DFT-PBE predicts that tetragonal Ti2PtAu in No. 123 (cell parameters taken from Ti2PtCu) has a density of states within about 0.2 eV of the Fermi level of 1.312 states/eV per atom.
WC gives δ′-dititanium nitride (-0.8% (001) biaxial strain) a density of states within about 0.2 eV of the Fermi level of 0.401 states/eV per atom.
DFT-PBEsol predicts that trigonal IrCo2Ni in No. 156 has a density of states within about 0.2 eV of the Fermi level of 1.326 states/eV per atom, a spin polarisation near the Fermi level of -20.06 % and a largest spin moment on one atom of 1.771 μB.
optB86b-vdW gives rock-salt titanium mononitride ((001)-plane biaxial strain: +3%, cell clamped out of plane) a density of states within about 0.2 eV of the Fermi level of 0.460 states/eV per atom, a mean Fermi velocity of 6.564 10⁵ m/s, an energy relative to the unstrained cell of 34.60 meV/atom and a mean in-plane stress, positive in tension of 18.45 GPa.
DFT-PBE gives rhombohedral Pt3CuAl4 in No. 146 a density of states within about 0.2 eV of the Fermi level of 0.237 states/eV per atom.
DFT-r2SCAN predicts that rhombohedral Zr2Nb3N5 in No. 166 (cell parameters taken from Ti2Nb3N5) has a density of states within about 0.2 eV of the Fermi level of 0.373 states/eV per atom.
DFT-PBE predicts that monoclinic Pt3NiGeSi3 in No. 6 has a density of states within about 0.2 eV of the Fermi level of 0.279 states/eV per atom.
DFT (LDA) gives Li2GeMoSe6 in R-3 a density of states within about 0.2 eV of the Fermi level of 0.514 states/eV per atom.
DFT-r2SCAN gives hexagonal Ti7V in No. 187 a density of states within about 0.2 eV of the Fermi level of 1.160 states/eV per atom.
DFT-PBE predicts that tetragonal ScNaInHg in No. 129 has a density of states within about 0.2 eV of the Fermi level of 0.563 states/eV per atom.
DFT-PBEsol predicts that rhombohedral Fe3TeO6 in No. 146 has a density of states within about 0.2 eV of the Fermi level of 0.701 states/eV per atom, a spin polarisation near the Fermi level of -45.54 % and a largest spin moment on one atom of 3.556 μB.
DFT-PBE gives Co2NiSi6 in I4/mmm (+2% uniaxial strain along [100]) a density of states within about 0.2 eV of the Fermi level of 0.252 states/eV per atom, an energy relative to the unstrained cell of 3.474 meV/atom and a uniaxial stress, positive in tension of 4.038 GPa.
DFT-PBE gives trigonal NbWC in No. 156 (uniaxial strain ∥ [11-20]: +0.5%) a density of states within about 0.2 eV of the Fermi level of 0.358 states/eV per atom and a mean Fermi velocity of 6.311 10⁵ m/s.
DFT-PBEsol predicts that β-tin Si in I41/amd (+3% uniaxial strain along [110]) has a density of states within about 0.2 eV of the Fermi level of 0.362 states/eV per atom, a mean Fermi velocity of 12.81 10⁵ m/s and a uniaxial stress, positive in tension of 4.230 GPa.
DFT-PBE predicts that tetragonal Li4AsI in No. 139 has a density of states within about 0.2 eV of the Fermi level of 0.099 states/eV per atom.
DFT-PBEsol gives cubic PdAl2 in No. 225 a density of states within about 0.2 eV of the Fermi level of 0.389 states/eV per atom and a mean Fermi velocity of 10.46 10⁵ m/s.